Computed values

Ba4ZnIn2 (I4/mmm), Mg substituting for Zn, 1 in 4
functional: PBEsol
mean density of states in a window of roughly ±0.4 eV centred on E_F: 0.929 states/eV per atom

CaMg5ZnCu (Imm2, #44)
functional: HSEsol
atomic volume: 22 Å³ per atom